First-principles data

Compound; Theory; Separation work [J/m²]; Shortest nearest-neighbor distance across the interface [Å]; Interface dipole (ID) [eV]
Fm-3m Na2Se(111) on R-3 ScCl3(0001); r2SCAN+rVV10; 0.18; 2.92; -0.30
Ca2Pt3O8(0001) covered by MgB7(001); r2SCAN+rVV10; 4.27; 1.41; 0.76
monoclinic Al2O3(100) covered by MgF2(100); r2SCAN+rVV10; 0.81; 1.86; 1.03
Te(10-10) covered by XeF2(101); r2SCAN+rVV10; 0.22; 3.02; 0.33